formula & space group & functional & mixing energy relative to Ga$_4$Al$_2$PAs$_5$ and Ga$_4$Al$_2$PSb$_5$ in the R3 structure [meV/atom] \\
\hline
triclinic Ga$_4$Al$_2$PSb$_3$As$_2$ & P1 & HSE06 & 19.92 \\